Calculated properties

When a neutral vacant calcium site in orthorhombic CaPtCd (space group Pnma, no. 62) is calculated with DFT-r2SCAN, the vacancy-induced Δμ_tot is 0.00 μB.
When a (010)-oriented orthorhombic Mo2BC surface (space group Cmcm, no. 63) is calculated with DFT-r2SCAN, the meta-GGA (r2SCAN) adsorption energy for *H is -0.42 eV, the OH adsorption energy (r2SCAN) is -0.479 eV and the atomic hydrogen adsorption energy minus OH adsorption energy from the r²SCAN meta-GGA is 0.06 eV.
We ran r2SCAN+rVV10 on vacancy-ordered double perovskite Rb2HfCl6 (space group Fm-3m, no. 225) and found that its formation enthalpy is -2.4 eV/atom.
When monoclinic K2Ti2O5 (space group C2/m, no. 12) is calculated with DFT-r2SCAN, the atomic volume is 16 A^3/atom.
We ran r2SCAN+U on monoclinic Li23AgMn4Cl32 (space group C2/m, no. 12) and found that its compression modulus is 31 GPa.
When zinc-blende Ge0.5Si0.5 (space group F-43m, no. 216) is calculated with evGW0, the computed VBM–CBM gap is 1.3 eV. As measured, Ge0.5Si0.5 (alloy, amorphous) has an optical gap of 1.45 eV (film, hydrogenated a-Si,Ge:H, about 50 at.% Ge, glow discharge, Tauc plot).
When Mg4Te3S (space group I-42m) is calculated with HSE06 with spin-orbit coupling where it matters, averaged at 300 K, over all directions, the average effective mass of holes with the HSE06 hybrid functional is 1.40 m_e.
We ran DFT-HSE06 on orthorhombic BaLaCuTe3 (space group Pnma, no. 62) and found that its computed lowest direct bandgap is 1.37 eV.
We ran r2SCAN+rVV10 on tetragonal Zr2Pd (space group I4/mcm, no. 140) and found that its formation enthalpy is -0.5 eV/atom.
When cubic ordered Mg0.25Hg0.75Te (space group P-43m, no. 215) is calculated with r2SCAN+rVV10, the elongation of the equilibrium crystal shape is 1, the degree of flatness of the equilibrium particle shape is 1, the weighted surface energy of the Wulff shape is 0.247 J m-2 and the E_f of a 5 nm nanoparticle is -0.295 eV/atom.
We ran r2SCAN+rVV10 on trigonal Au4In3Sn2Sb (space group P3m1, no. 156) and found that its mass density is 10.56 g cm⁻³, its ΔE vs. competing phases is 42 meV atom⁻¹, its energy of cohesion is 3.46 eV/atom and its total DOS at the Fermi energy is 0.35 per eV per atom.
When Ti6C2N (space group P42/mnm) is calculated with DFT-r2SCAN, the shear modulus μ is 124 GPa and the Young's modulus of elasticity is 309 GPa.
When cubic ZrCu2Cd (space group Fm-3m, no. 225) is calculated with DFT-r2SCAN, the mass density is 8.58 g cm⁻³, the ΔE vs. competing phases is 2 meV atom⁻¹, the energy of cohesion is 3.81 eV/atom and the total DOS at the Fermi energy is 0.33 per eV per atom.
When the (22-1) surface of Mg3TeSe2 (space group Cc) is calculated with r2SCAN+rVV10, the specific surface energy is 0.7 J m-2.
When stannite Cu2MgSnSe4 is calculated with r2SCAN+rVV10, the atomic volume is 24 A^3/atom.
We ran DFT-HSE06 on cubic Pr7Ni8AlBi8 (space group F-43m, no. 216) and found that its atomic volume is 24 A^3/atom.
We ran DFT-r2SCAN on a (01-11)-oriented trigonal Rb3NaRu2O8 surface (space group P-3m1, no. 164) and found that its specific surface energy is 0.3 J m-2.
When monoclinic ScSbS3 (space group P2_1/m, no. 11) is calculated with DFT-r2SCAN, the formation enthalpy is -1.2 eV/atom.
When orthorhombic Co4Al3Ge (space group Pmmm, no. 47) is calculated with DFT-r2SCAN, the net magnetization is 0.0 μ_B/atom.
When orthorhombic Mn2Ge (space group Pnma, no. 62) is calculated with DFT-r2SCAN, the formation energy of the most stable exchange antisite pair is 1.94 eV.
We ran r2SCANh on Mg15CdSe8S8 (space group Fmm2) and found that its atomic volume is 25 A^3/atom.
We ran DFT-HSE06 on monoclinic Zn8NiSc15O32 (space group C2/m, no. 12) and found that its computed VBM–CBM gap is 2.4 eV.
We ran r2SCAN+rVV10 on monoclinic K2Pb3I8 (space group C2/m, no. 12) and found that its compression modulus is 12 GPa.
When triclinic PbZn15Si8O32 (space group P1, no. 1) is calculated with DD-r2SCANH with spin-orbit coupling, the computed VBM–CBM gap is 5.2 eV.
When the (30-32) surface of Sr2VCl6 (space group P321) is calculated with DFT-r2SCAN, the specific surface energy is 0.3 J m-2.
When a (221)-oriented L12 Ni3Ge surface (nonmagnetic calculation) is calculated with DFT-PBEsol, the specific surface energy is 2.2 J m-2.
When cubic Rh3PtH (space group Pm-3m, no. 221) is calculated with DFT-r2SCAN (remark: the magnetic order is undecided), the maximum magnetic moment on an individual atom is 0.51 μB, the saturation magnetisation μ_0M_s is 0.42 T, the spin polarization ratio at the Fermi energy (absolute value) is 30 % and the ferromagnetic stabilization energy relative to the lowest competing magnetic order is 0.0 meV per magnetic atom.
We ran DFT-PBEsol on hexagonal Sr5Bi3 (space group P6_3/mcm, no. 193) and found that its formation enthalpy is -0.9 eV/atom.
We ran DFT-r2SCAN on a (11-20)-oriented trigonal Co2Ga2Ge surface (space group P-3m1, no. 164) (nonmagnetic calculation) and found that its work function is 4.8 eV.
We ran r2SCAN+U on a (1-10)-oriented triclinic Y3CuO6 surface (space group P-1, no. 2) and found that its specific surface energy is 1.0 J m-2.
When tetragonal NaGa4 (space group I4/mmm, no. 139) is calculated with r2SCAN+rVV10, the mass density is 5.19 g cm⁻³, the ΔE vs. competing phases is -37 meV atom⁻¹, the energy of cohesion is 2.84 eV/atom and the total DOS at the Fermi energy is 0.17 per eV per atom.
We ran DFT-r2SCAN on wurtz-stannite Cu2CdSiS4 and found that its Eb (hydrogenic donor) is 39.4 meV, its aB* of a hydrogen-like donor is 19.9 Å and its effective static dielectric constant seen by a point charge is 9.2.